{"formula": "PdAu2Al6", "sg": "Immm", "case": "(100) surface, 8.5 Å film", "xc": "DFT-r2SCAN", "work function [eV]": 4.5}
{"formula": "InFeB2O6", "sg": "R-3", "case": "Mg substituting for In, 1 in 7", "xc": "DFT-HSE06", "remark": "not the ground state; doubtful: the run may have ended in a false, metastable or unconverged electronic or spin state", "calculated widest gap near the Fermi level [eV]": 3.365, "calculated gap between filled and empty levels [eV]": 0.000}
{"formula": "Mn3Co", "sg": "P63/mmc, hexagonal", "xc": "DFT-HSE06", "density of states within about 0.4 eV of the Fermi level [states/eV per atom]": 0.720}
{"formula": "WCr4", "sg": "I4/m, tetragonal", "case": "neutral oxygen interstitial (O(i)), supercell of 25 atoms", "xc": "SCAN", "density of states within about 0.4 eV of the Fermi level [states/eV per atom]": 0.761}
{"formula": "MgCdZn2S4", "sg": "P3m1, trigonal", "xc": "DFT-r2SCAN", "lattice constant a [Å]": 3.935, "lattice constant c [Å]": 12.96}
{"formula": "V8Ni", "sg": "I4/mmm, tetragonal", "case": "(100) surface plane, slab thickness = 17.4 Å", "xc": "MACE-MPA-0 (machine-learned potential)", "surface energy [J/m2]": 2.9}
{"formula": "MgRh4Zn2Ge", "sg": "P4/mmm, tetragonal", "xc": "DFT (LDA)", "density of states within about 0.4 eV of the Fermi level [states/eV per atom]": 0.342}
{"formula": "InAl2NP2", "sg": "Imm2", "case": "(100) surface, 3.8 Å film", "xc": "DFT-r2SCAN", "electron affinity [eV]": 3.3}
{"formula": "MgAgSn", "sg": "F-43m", "case": "neutral Sn-on-Ag antisite, 24-atom cell", "xc": "DFT-r2SCAN", "mean outward shift of the defect site's first shell of neighbours [Å]": 0.173, "largest shift of a host atom [Å]": 0.228}
{"formula": "Pt8Sn", "sg": "I4/mmm", "case": "(110) surface, 11.8 Å film", "xc": "optB88-vdW", "work function [eV]": 5.8}
{"formula": "Al3P2Sb", "sg": "Imm2, orthorhombic", "case": "(010) surface plane, slab thickness = 12.1 Å", "xc": "DFT-HSE06", "surface energy [J/m2]": 1.0}
{"formula": "La3YN4", "sg": "Pm-3m, cubic", "xc": "MS-B86bl", "volume [Å³/atom]": 18}
{"formula": "Au2AgIn2", "sg": "Pmmn, orthorhombic", "case": "(100) surface plane, slab thickness = 9.2 Å", "xc": "DFT-PBEsol", "mean distance to the nearest neighbour [Å]": 2.773, "distance between the film's outermost nuclei [Å]": 7.143, "shortest distance between two atoms [Å]": 2.729}
{"formula": "Hf2VS4Se2", "sg": "P-3m1, trigonal", "case": "neutral vanadium vacancy (Vac(V)), supercell of 36 atoms", "xc": "rVV10", "density of states within about 0.4 eV of the Fermi level [states/eV per atom]": 0.324, "spin polarisation near the Fermi level [%]": 17.80, "net spin moment of the cell [μB]": 1.109, "largest spin moment on one atom [μB]": 0.463}
{"formula": "RhNiCu4", "sg": "P4/mmm, tetragonal", "case": "(110) surface plane, slab thickness = 5.4 Å", "xc": "PBEsol+DMFT", "largest lasting moment of a d shell in the paramagnet [μB]": 0.662, "largest instantaneous moment of a d shell [μB]": 1.241, "mass enhancement of the quasiparticles": 2.445}
{"formula": "LiSr4Nb3O12", "sg": "Im-3m", "xc": "MACE-MPA-0 (machine-learned potential)", "energy of formation [eV/atom]": -2.9}
{"formula": "BaAgF6", "sg": "R-3m, rhombohedral", "xc": "BLYP", "elastic constant C33 [GPa]": 112.6, "elastic constant C44 [GPa]": 10.82, "Poisson's ratio (Hill average)": 0.378, "longitudinal speed of sound in a polycrystal [km/s]": 3.726, "transverse speed of sound in a polycrystal [km/s]": 1.651, "elastic Debye temperature [K]": 219.7}
{"formula": "Rb3InI4", "sg": "Cmmm, orthorhombic", "case": "cesium substituting for rubidium (Cs(Rb)) (site 1 of 2), 1 out of 12", "xc": "DFT-HSE06", "calculated widest gap near the Fermi level [eV]": 3.701, "calculated gap between filled and empty levels [eV]": 3.701}
{"formula": "ZrW2MoN2", "sg": "P4mm, tetragonal", "xc": "DFT-HSE06", "elastic constant C33 [GPa]": 329.4, "elastic constant C44 [GPa]": 105.8, "Poisson's ratio (Hill average)": 0.364}
{"formula": "Ni3GaTe2", "sg": "P63/mmc, hexagonal", "xc": "r2SCAN+D3(BJ)", "lattice constant a [Å]": 3.930, "lattice constant c [Å]": 16.08, "density [g/cm³]": 7.732, "mean distance to the nearest neighbour [Å]": 2.444, "mean spacing of the layers [Å]": 8.042}
{"formula": "YAl3O6", "sg": "C2/c, monoclinic", "case": "(100) surface plane, slab thickness = 9.6 Å", "xc": "DFT-HSE06", "electron affinity [eV]": 1.9}
{"formula": "RaPtBr5Cl", "sg": "Cm, monoclinic", "xc": "DFT-PBEsol", "volume [Å³/atom]": 30}
{"formula": "Ca2SCl2", "sg": "R-3m", "case": "sheet, 1 layer", "xc": "MACE-MPA-0+D3(BJ) (machine-learned potential)", "energy of formation [eV/atom]": -2.5}
{"formula": "Cd8S5Te3", "sg": "Cm, monoclinic", "case": "phosphorus substituting for sulfur (P(S)) (site 5 of 5), 1 out of 10", "xc": "mTASK", "calculated widest gap near the Fermi level [eV]": 1.825, "calculated gap between filled and empty levels [eV]": 0.000}